First-principles data

Ta₅Ga₁₃ intermetallic (space group Cmmm, No. 65) was studied in r2SCAN, where its N_5d(E_F) of Ta in states/(eV·Ta atom) equals 0.69, its N_4s(E_F) of Ga in states/(eV·Ga atom) equals 0.014 and its N_4p(E_F) of Ga in states/(eV·Ga atom) equals 0.073.